Calculated properties

Formula & Space group & Case & Theory & Remark & Result \\
\hline
InAuTe & P3m1 & Mössbauer signal from 197Au nuclei & r²SCAN+rVV10 & - & quadrupole splitting (Au) -0.07 mm/s \\
ZnAu$_2$La$_3$ & P4/mmm & - & DFT (r2SCAN) & - & field gradient Vzz (Au) -3.06 ×10²¹ V/m²; field gradient's asymmetry (Au) 0.00; quadrupole coupling size (Au) 40.4 MHz; highest NQR line (Au) 20.2 MHz \\
Sc2GeO5 & C2/c & electrons & HSE06+SOC & - & Seebeck coefficient at 900 K (doping 1e+21 per cm³) -86 μV/K \\
Sn$_4$CaSe$_5$ & Immm & conduction-band electrons & r²SCAN+SOC & The undoped crystal's own electrons and holes change the coefficient by 10 μV/K or more up to 10¹⁸ per cm³ at 300 K, up to 10¹⁹ at 600 K and up to 10²⁰ at 900 K, and the second set's often at heavier doping and lower temperature too. Those values, of which some even have their sign reversed, hang on the gap, and on giving electrons and holes the same relaxation time. r2SCAN usually makes a gap too narrow. HSE06 gives these bands a gap of 0.23 eV & highest power factor over relaxation time (with a coefficient of at least 100 microvolt per K, 300 K) 7.9 ×10¹⁰ W/(m K² s); highest power factor over relaxation time (with a coefficient of at least 100 microvolt per K, 900 K) 50 ×10¹⁰ W/(m K² s) \\
w-InN & - & vanadium replacing In & r²SCAN with HSE06 band edges & further charges may be stable; Its formation energy is below zero at every Fermi level, so either the crystal takes up this defect in bulk, or a competing phase that would limit it isn't listed & transition level above valence band (+1/0) 0.67 eV; transition level below conduction band (+1/0) 0.00 eV \\
C$_{15}$H$_{10}$Cl$_2$O & P$\bar{1}$ & - & r²SCAN+rVV10 shifted to the HSE06 gap & - & calculated onset above band gap 0.09 eV \\
C$_2$H$_{12}$Fe$_2$N$_2$O$_{10}$P$_2$ & P2$_1$/c & - & r²SCAN+SOC & - & magnetic anisotropy constant 0.11 MJ/m³; magnetic anisotropy energy 0.089 meV per magnetic atom \\
In$_2$Sr$_5$N$_4$ & Cmce & - & DFT (r2SCAN) & - & net magnetic moment 0.00 μB/atom \\
monoclinic Bi$_2$Te$_4$O$_{11}$ & - & positive charge carriers (holes) & hybrid DFT (HSE06) & The holes are so heavy that they may hop rather than move in bands, which the calculation assumes & Seebeck coefficient at 600 K (doping 1e+18 per cm³) 742 μV/K; Seebeck coefficient at 600 K (doping 1e+19 per cm³) 543 μV/K; Seebeck coefficient at 600 K (doping 1e+20 per cm³) 345 μV/K; Seebeck coefficient at 600 K (doping 1e+21 per cm³) 150 μV/K \\
Co(IO3)2 & P21 & - & DFT (r2SCAN) & - & rms displacement at 298 K (Co, a) 0.084 Å; rms displacement at 298 K (Co, b) 0.115 Å; rms displacement at 298 K (Co, c) 0.084 Å; rms displacement at 298 K (I, a) 0.086 Å; rms displacement at 298 K (I, b) 0.091 Å; rms displacement at 298 K (I, c) 0.086 Å \\
AlWV & Cmcm & - & DFT (r2SCAN) & - & energy above hull 91 meV/atom \\
Co3AuAl4 & P4/mmm & - & r²SCAN+SOC & - & orbital moments (spins along c, Au) 0.015 μB; orbital moments (spins along c, Al) -0.003 μB; orbital moments (spins along a, Al) -0.003 μB \\
Sr2MgAu2 & Immm & - & DFT (r2SCAN) & - & field gradient Vzz (Au) 16.6 ×10²¹ V/m²; field gradient's asymmetry (Au) 0.31; quadrupole coupling size (Au) 219 MHz; highest NQR line (Au) 112 MHz \\
In$_6$Au$_4$Sr & I$\bar{4}$2m & - & DFT (r2SCAN) & - & quadrupole coupling size (Au) 140 MHz; highest NQR line (Au) 76.3 MHz \\
IrAc$_2$LiO$_6$ & P2$_1$/c & - & DFT (r2SCAN) & - & field gradient Vzz (Ir) 21.8 ×10²¹ V/m²; field gradient's asymmetry (Ir) 0.92; quadrupole coupling size (Ir) 430 MHz \\
Ir$_4$Ni$_2$Hf$_2$B & I4/mmm & Mössbauer signal from 193Ir nuclei & DFT (r2SCAN) & - & quadrupole splitting (Ir) 2.32 mm/s; field gradient Vzz (Ir) 14.3 ×10²¹ V/m²; field gradient's asymmetry (Ir) 0.58 \\